{"formula": "cubic TaC(100) with a cubic CoSi(100) overlayer", "xc": "r2SCAN+rVV10", "interface separation energy [J/m2]": 2.91, "d_min (film–substrate) [angstrom]": 1.97, "ΔΦ (film relative to the substrate) [eV]": 1.03}
{"formula": "tetragonal TeO₂(100) with a tetragonal Ba₂HfS₄(001) overlayer", "xc": "r2SCAN+rVV10", "interface separation energy [J/m2]": 0.67, "d_min (film–substrate) [angstrom]": 2.51, "dipole-induced potential shift at the interface [eV]": -0.69}
{"formula": "cubic CdS(110) with an orthorhombic PdSi(011) overlayer", "xc": "r2SCAN+rVV10", "remark": "this method failed a lab check: work of separation", "interface separation energy [J/m2]": 1.23}
{"formula": "TaN(101̄1) (P6̄2m)/HfO₂(010) (Pbca) stack", "xc": "r2SCAN+rVV10 with HSE06 band edges", "remark": "this method failed a lab check: a barrier's change between two metals on one substrate", "electron barrier height [eV]": 0.98, "hole barrier height [eV]": 5.03}
{"formula": "crystalline HfNbN2 on amorphous HfO2 with 7 O/nm² between them", "xc": "r2SCAN meta-GGA", "remark": "a learned potential made the glass; this method failed its lab check", "effective work function [eV]": 4.677}
{"formula": "a-La₀.₆Al₀.₄O₁.₅/InGaSb₂", "xc": "r2SCAN meta-GGA", "remark": "a learned potential made the glass; this method failed its lab check", "mass density of the insulator [g/cm^3]": 5.110, "ε_inf (insulator)": 3.589}
{"formula": "W contact to ZnTe(110)", "xc": "r2SCAN with HSE06 band edges", "remark": "this method failed a lab check: a barrier's change between two contacts on one III–V crystal; this method failed a lab check: a barrier's change between two nitrides or other such compounds on Si or Ge", "electron barrier height [eV]": 1.19, "hole barrier height [eV]": 0.77}
{"formula": "cubic BaNbO₃(100) with a cubic TiIr₃(100) overlayer", "xc": "r2SCAN+rVV10", "interface separation energy [J/m2]": 2.68, "d_min (film–substrate) [angstrom]": 2.08, "ΔΦ (film relative to the substrate) [eV]": 2.82}
{"formula": "GaAs/GaPSb (Sb fraction 0.0625) heterojunction on a (001) GaAs substrate", "xc": "HSE06 + SOC", "barrier height for electrons going from the first layer to the second layer [eV]": 0.075, "barrier height for holes going from the first layer to the second layer [eV]": 0.146, "theoretical bandgap of the first layer [eV]": 1.304, "theoretical bandgap of the second layer [eV]": 1.526}
{"formula": "monolayer PtTeSe stacked on monolayer SiH", "xc": "r2SCAN+rVV10 with HSE06 band edges", "barrier height for electrons going from the bottom layer to the top layer [eV]": -1.870}
{"formula": "Sn₂Bi₂Se₅ in bilayer form", "xc": "r2SCAN+rVV10", "remark": "this method failed a lab check: work of separation", "separation work [J/m2]": 0.307}
{"formula": "I-42d CuInSe2(110) on P-4m2 Ga2AsP(112) [zincblende (110)], fit 2", "xc": "r2SCAN+rVV10", "remark": "not checked against measurements", "barrier height for holes going from the film to the substrate [eV]": 0.27, "barrier height for electrons going from the substrate to the film [eV]": -1.10}